Computed values

BEEF-vdW run on VPtTe₄ in P3̄m1 finished: ΔH_f = -0.3 eV per atom
r2SCAN+D3(BJ)-ATM run on Ca₆S₅Se in C2/m, at 6 GPa finished: calculated bandgap = 2.5 eV
vdW-DF3-opt1 run on LiAg₂NbSe₂S₂ in P2 finished: ΔH_f = -0.7 eV per atom
r²SCAN run on Pt₃Li₂ in P3̄m1, on the lattice of Pt3Ag2 finished: mean nearest-neighbor separation = 2.683 Å, mean Li-site bond distance (CN = 12) = 2.754 Å